DFT results

| compound | system | theory | remark | result |
|---|---|---|---|---|
| InN(0001) with co-adsorbed H on surrounding sites | reaction H2O(g) + CH3* → OH* + CH4(g) (exchange with a surface group; the molecule's H atom bonds to the surface group's C atom, and the rest of the molecule stays on the surface) at a surface In atom, H on three top atoms in four, a neighbouring In bears H, 1.30 nm² cell | r2SCAN+rVV10 | - | R(H-C) in the transition-state geometry, new bond 1.36 Å; R(O-H) in the transition-state geometry, bond broken 1.30 Å; R(In-C) in the transition-state geometry, bond broken 2.38 Å; lower bound on the size of the imaginary frequency along the reaction coordinate at the TS 1191 cm-1 |
| otherwise bare AlSb(110) | reaction AsH2C(CH3)3(g) + CH3* → AsHC(CH3)3* + CH4(g) (exchange with a surface group; the molecule's H atom bonds to the surface group's C atom, and the rest of the molecule stays on the surface) at a surface Al atom, a neighbouring Sb bears H, 1.61 nm² cell | r2SCAN+rVV10 | - | R(H-C) in the transition-state geometry, new bond 1.42 Å; R(As-H) in the transition-state geometry, bond broken 1.86 Å; R(Al-C) in the transition-state geometry, bond broken 2.11 Å; lower bound on the size of the imaginary frequency along the reaction coordinate at the TS 1120 cm-1 |
| bare Co(0001) | reaction Me* + H* → CH4 (ligand's removal by adsorbed hydrogen; following CH4 → Me* + H*), 0.84 nm² cell | r2SCAN+rVV10 | - | R(H-C) in the transition-state geometry, new bond 1.43 Å; length of the shortest of 3 scissile H–Co bonds in the TS geometry 1.72 Å; length of the longest of 3 scissile H–Co bonds in the TS geometry 3.19 Å; length of the shortest of 3 scissile C–Co bonds in the TS geometry 2.39 Å; length of the longest of 3 scissile C–Co bonds in the TS geometry 2.45 Å; lower bound on the size of the imaginary frequency along the reaction coordinate at the TS 985 cm-1 |
| GaN(0001) with every top Ga atom capped, three in four by OH and one in four by H2O | reaction O-H* + ZnEt2 → O-ZnEt* + C2H6 (first ligand exchange), 1.05 nm² cell | r2SCAN+rVV10 | other bonds change too; the polar slab has an unscreened field; the saddle covers only a later part of the step | R(H-C) in the transition-state geometry, new bond 1.09 Å; R(Zn-O) in the transition-state geometry, new bond 2.99 Å; R(O-H) in the transition-state geometry, bond broken 2.87 Å; R(Zn-C) in the transition-state geometry, bond broken 4.01 Å; lower bound on the size of the imaginary frequency along the reaction coordinate at the TS 38 cm-1 |
| hydroxylated monoclinic ZrO2(001), with 7.5 bridging OH per nm² | reaction O-H* + ZnEt2 → O-ZnEt* + C2H6 (first ligand exchange), 1.07 nm² cell | r2SCAN+rVV10 | - | saddle-point distance R(H···C) of the bond formed in the reaction 1.44 Å; saddle-point distance R(Zn···O) of the bond formed in the reaction 3.03 Å; saddle-point distance R(O···H) of the bond broken in the reaction 1.23 Å; saddle-point distance R(Zn···C) of the bond broken in the reaction 2.13 Å; lower limit for the imaginary reaction-coordinate frequency of the activated complex 1118 cm-1 |